Computed values

Ca3BiI3 (Pm-3m, no. 221)
functional: r²SCAN+rVV10
density: 4.57 g/cm³
energy above competing phases: 10 meV/atom
cohesive energy: 3.52 eV/atom

nickel nitrate (Pa-3, no. 205)
functional: r²SCAN+U
remark: the magnetic order is undecided
net moment: 0.2 μB per atom

K2AlAsS (Pbam, no. 55), (010)-oriented surface, atoms: as cut
functional: r²SCAN+rVV10
semilocal ionisation energy: 2.91 eV
semilocal electron affinity: 0.64 eV

GdSnI8O23Cl (P1, no. 1)
functional: r²SCAN+rVV10
remark: the magnetic order is undecided
net moment: 0.2 μB per atom

iron monosilicide (Pnma, no. 62), (101)-oriented surface
functional: r²SCAN
surface energy: 2.1 J/m²

Ti15Sn4WO40 (P1, no. 1), (011)-oriented surface
functional: r²SCAN
remark: may be polar
surface energy: 1.1 J/m²

CuMgBeAlS4 (P21, no. 4)
functional: r²SCAN, averaged at 300 K, over all directions
mean hole mass: 1.60 mₑ

KSnP (P63mc, no. 186), (10-13)-oriented surface
functional: r²SCAN
remark: may be polar
surface energy: 0.5 J/m²

KAlSi2S6 (I4/mcm, no. 140)
functional: r²SCAN+rVV10
bulk modulus: 20 GPa

BaSrOCl2 (C2/m, no. 12)
functional: r²SCAN
net moment: 0.0 μB per atom

K8Ba3HgIr4O16 (C2)
functional: r²SCANh
remark: the magnetic order is undecided
net moment: 0.0 μB per atom

CaCu2TiO4 (P2/c)
functional: the study of doping limits (r²SCAN, against HSE06's band edges)
p-type doping limit above the valence-band top: -0.28 eV
n-type doping limit below the conduction-band bottom: 1.19 eV

Tl2MgB4O10 (P21/c, no. 14), (102)-oriented surface
functional: r²SCAN
surface energy: 1.0 J/m²

CsTaS3 (Cmc21, no. 36)
functional: r²SCAN
electronic permittivity by r2SCAN: 5.65

LiB26N26 (P-1)
functional: r²SCAN+D4
remark: the magnetic order is undecided
largest atomic moment: 0.08 μB
magnetisation: 0.03 T

FePtAl (P63/mmc, no. 194)
functional: r²SCAN
largest atomic moment: 3.10 μB
magnetisation: 0.83 T
size of the spin polarisation at Fermi level: 38 %
lead of parallel spins over the best other order: 37 meV per magnetic atom